{"formula": "Pd3CuZr3Si2", "sg": "P-62m", "xc": "WC", "remark": "doubtful: it includes the strain energy of another functional's geometry", "ΔE_mix vs. P31m Zr3Cu4Si2 and P31m Zr3Pd4Si2 [meV atom⁻¹]": -57.35}